Computed values

Calculations on an H atom (neighbours Ga at 1.82 Å (which has 3 O); nearest O at 2.50 and 2.68 Å; H at 0.884 Å) at an O vacancy holding two H (charge +1; as H2; the missing O was bonded to 2 In, 1 Ga and 1 Zn; nearest metals Zn at 2.2 Å, Ga at 2.3 Å, In at 2.6 Å, In at 2.6 Å and Ga at 3.2 Å) in amorphous InGaZnO₄ with a low mass density of 4.75 g cm⁻³ with HSE06 on r2SCAN geometries (remark: not checked against measurements; a learned potential made the glass; this form is never the stable one in HSE06) yield an isotropic ¹H hyperfine coupling of 60 MHz, a principal ¹H hyperfine value (smallest in size) of 39.0 MHz, a principal ¹H hyperfine value (middle in size) of 40.0 MHz and a principal ¹H hyperfine value (largest in size) of 103 MHz.